Simulation summary

Crystal, Space group, System, Functional, Remark, Top optical phonon [cm-1]
LiCuCl2, Pmn21, -, PBEsol, without LO-TO splitting, 372
Li2PdIn, F-43m, -, PET-MAD-S 1.6 (machine-learned potential), without LO-TO splitting, 377
GaSBr, -, "two-dimensional (2D) nanosheet, +0.5% biaxial strain in its plane", PET-MAD-S 1.6 (machine-learned potential), without LO-TO splitting, 370
Ba2ZrGeO6, Fm-3m, -, PBEsol, without LO-TO splitting, 749
BiBr, C2/m, -, LDA, without LO-TO splitting, 154
In2SeS, R3m, +0.75% biaxial strain in the (0001) plane, PET-OMAD-S+D3(BJ) (machine-learned potential), without LO-TO splitting, 264
LuY, Pm-3m, -, PBEsol, without LO-TO splitting, 128
GaAlP2, P-4m2, -, GFN1-xTB (tight binding), without LO-TO splitting, 369
Al2PAs, P3m1, -1% uniaxial strain along [0001], PBEsol, without LO-TO splitting, 418
InAlPAs, P3m1, +4.5% uniaxial strain along [11-20], PET-MAD-S 1.6 (machine-learned potential), without LO-TO splitting, 374
NbMoRu2, P4/mmm, -, PBEsol, without LO-TO splitting, 210
Mn3Cu3ZnAl5, P4mm, -, PET-OMat-S (machine-learned potential), without LO-TO splitting, 321